{"formula": "Hf2N", "sg": "I41/amd", "case": "at the lattice parameters of Ti2N", "xc": "DFT (PBEsol)", "mean density of states in a window of roughly ±0.2 eV centred on EF [states/eV per atom]": 0.397}
{"formula": "Ag2HfMg", "sg": "Fm-3m", "xc": "SCAN+rVV10", "mean density of states in a window of roughly ±0.2 eV centred on EF [states/eV per atom]": 0.441, "average vF [10⁵ m/s]": 6.077}
{"formula": "Hf2AlC", "sg": "R3m", "case": "on the lattice of Hf2GaC", "xc": "r²SCAN+SOC", "mean density of states in a window of roughly ±0.2 eV centred on EF [states/eV per atom]": 0.255, "average vF [10⁵ m/s]": 6.006}
{"formula": "Ni5SbTe2", "sg": "I4/mmm", "case": "at p = 4 GPa", "xc": "HSE06 hybrid DFT", "mean density of states in a window of roughly ±0.2 eV centred on EF [states/eV per atom]": 0.399}
{"formula": "In4PSb3", "sg": "R3m", "case": "(0001) in-plane biaxial strain of -4.5%, no out-of-plane cell relaxation", "xc": "OFR2", "mean density of states in a window of roughly ±0.2 eV centred on EF [states/eV per atom]": 0.036}
{"formula": "AlAuBaGe2", "sg": "I4mm", "xc": "DFT (PBEsol)", "mean density of states in a window of roughly ±0.2 eV centred on EF [states/eV per atom]": 0.350, "G_VRH [GPa]": 37.03, "Hill Young's modulus EH [GPa]": 94.86, "C11 [GPa]": 114.7, "C12 [GPa]": 45.49, "C13 [GPa]": 55.03}
{"formula": "Mg2CoZn2In", "sg": "C2/m", "xc": "r²SCAN+rVV10", "mean density of states in a window of roughly ±0.2 eV centred on EF [states/eV per atom]": 0.453}
{"formula": "Au2Nb2V", "sg": "I4/mmm", "xc": "HSE06 hybrid DFT", "mean density of states in a window of roughly ±0.2 eV centred on EF [states/eV per atom]": 0.589}
{"formula": "V3Zn", "sg": "Pm-3n", "xc": "r2SCAN meta-GGA", "mean density of states in a window of roughly ±0.2 eV centred on EF [states/eV per atom]": 1.757, "G_VRH [GPa]": 35.90, "Hill Young's modulus EH [GPa]": 100.9, "C11 [GPa]": 265.2, "C12 [GPa]": 134.0, "C44 [GPa]": 23.41}
{"formula": "CaAlGa2", "sg": "Cmcm", "xc": "WC", "mean density of states in a window of roughly ±0.2 eV centred on EF [states/eV per atom]": 0.384}
{"formula": "CMn2Sb", "sg": "P63/mmc", "case": "at the lattice parameters of Nb2CSb", "xc": "LAK", "mean density of states in a window of roughly ±0.2 eV centred on EF [states/eV per atom]": 0.668, "electron spin polarization in an energy window around EF [%]": -5.97, "max. atomic spin moment ms [μB]": 3.813}
{"formula": "Au2Zn3", "sg": "R-3m", "xc": "HSE06 hybrid DFT", "mean density of states in a window of roughly ±0.2 eV centred on EF [states/eV per atom]": 0.188}
{"formula": "S2Ta", "sg": "R-3m", "case": "under uniaxial strain of -1.6% in the [1-100] direction", "xc": "r²SCAN+SOC", "mean density of states in a window of roughly ±0.2 eV centred on EF [states/eV per atom]": 0.495, "average vF [10⁵ m/s]": 5.332}
{"formula": "Ba2Zn3", "sg": "Immm", "xc": "r²SCAN+D4", "mean density of states in a window of roughly ±0.2 eV centred on EF [states/eV per atom]": 0.614}
{"formula": "Ta2Ni3Rh", "sg": "R-3m", "xc": "vdW-DF-C09", "remark": "doubtful: the average over energy may be far from the value at the Fermi level itself, and can even change the other way", "mean density of states in a window of roughly ±0.2 eV centred on EF [states/eV per atom]": 1.159}
{"formula": "Se6Sn2Ti", "sg": "C2/m", "case": "-3.6% uniaxial deformation along [010], cell otherwise fixed", "xc": "rVV10", "mean density of states in a window of roughly ±0.2 eV centred on EF [states/eV per atom]": 0.360, "ΔE vs. the undeformed cell [meV/atom]": 9.360, "uniaxial stress (tension positive) [GPa]": -3.252}
{"formula": "B2Pt", "sg": "Pmmn", "xc": "rSCAN", "mean density of states in a window of roughly ±0.2 eV centred on EF [states/eV per atom]": 0.298}
{"formula": "HfNbS4", "sg": "P-6m2", "xc": "AM05+SOC", "mean density of states in a window of roughly ±0.2 eV centred on EF [states/eV per atom]": 0.548}
{"formula": "V6PtAl", "sg": "Pm-3", "xc": "HSE12s", "mean density of states in a window of roughly ±0.2 eV centred on EF [states/eV per atom]": 0.635}
{"formula": "Mo4Nb2PtRh", "sg": "Pmmm", "xc": "SCAN", "mean density of states in a window of roughly ±0.2 eV centred on EF [states/eV per atom]": 1.208}
{"formula": "SnSiGe2", "sg": "Pm", "case": "+2% uniaxial strain along [010], other dimensions held", "xc": "PBEsol+SOC", "mean density of states in a window of roughly ±0.2 eV centred on EF [states/eV per atom]": 0.047}
{"formula": "CrCuTe4", "sg": "P2/m", "case": "+3% biaxial strain in the (100) plane, other dimensions held", "xc": "DFT (PBEsol)", "mean density of states in a window of roughly ±0.2 eV centred on EF [states/eV per atom]": 0.403, "electron spin polarization in an energy window around EF [%]": -35.51, "max. atomic spin moment ms [μB]": 2.762, "ΔE vs. the undeformed cell [meV/atom]": 13.31, "average in-plane normal stress (+ tensile, − compressive) [GPa]": 2.703}
{"formula": "Pb3InO", "sg": "Pm-3m", "xc": "PBEsol+SOC", "mean density of states in a window of roughly ±0.2 eV centred on EF [states/eV per atom]": 0.409}
{"formula": "orthorhombic Cu2GeSe3", "xc": "BEEF-vdW", "mean density of states in a window of roughly ±0.2 eV centred on EF [states/eV per atom]": 0.180}